Crystal, Symmetry, experimental value, Theory, Result
Cr4O5F2, "C2/c, monoclinic", -, r2SCAN+U+rVV10, density 4.74 g/cm³
magnesium zinc oxide (Mg3ZnO4), "P63/mmc, hexagonal", -, r2SCAN+rVV10, density 3.82 g/cm³; energy above competing phases 71 meV/atom; cohesive energy 4.93 eV/atom
Y3Sb5O12, "I-43m, cubic", -, r2SCAN, density 5.65 g/cm³; energy above competing phases -42 meV/atom; cohesive energy 5.37 eV/atom
Sr3VO4N, "P21/c, monoclinic", -, r2SCAN, density 4.68 g/cm³; energy above competing phases -23 meV/atom; cohesive energy 5.62 eV/atom
Ba2La5As3S4, "R3m, rhombohedral", -, r2SCAN, density 5.35 g/cm³; energy above competing phases 11 meV/atom; cohesive energy 5.34 eV/atom; states at Fermi level 0.27 per eV per atom
RbKPdTeO5, "P-1, triclinic", -, r2SCAN, density 4.16 g/cm³; energy above competing phases -13 meV/atom; cohesive energy 3.81 eV/atom
GeAs (germanium monoarsenide), "R-3, rhombohedral", "GeAs (tetragonal high-pressure phase (distorted NaCl), quenched, I4mm): density 6.1 g/cm³ (X-ray density)", r2SCAN, density 3.95 g/cm³; energy above competing phases 25 meV/atom; cohesive energy 3.41 eV/atom
NaSi2N3, Imm2, -, r2SCAN+rVV10, density 3.17 g/cm³; energy above competing phases 99 meV/atom; cohesive energy 5.37 eV/atom
gamma′-vanadia, -, "V2O5 (orthorhombic, Pmmn): density 3.35 g/cm³ (theoretical density), cohesive energy 3802 kJ/mol (atomization energy at 0 K)", r2SCAN+rVV10, density 3.29 g/cm³; energy above competing phases 28 meV/atom; cohesive energy 5.92 eV/atom
lithium lanthanum tantalum oxide (LiLa2TaO6), "P21/c, monoclinic", -, r2SCAN, density 7.21 g/cm³; energy above competing phases 3 meV/atom; cohesive energy 6.84 eV/atom
1T-vanadium(IV) sulfide, "P-3m1, trigonal", -, r2SCAN+rVV10, density 3.62 g/cm³; energy above competing phases 27 meV/atom; cohesive energy 4.73 eV/atom
Ti2Si3As, Cmcm, -, r2SCAN, density 4.71 g/cm³; cohesive energy 4.98 eV/atom; states at Fermi level 0.252 per eV per atom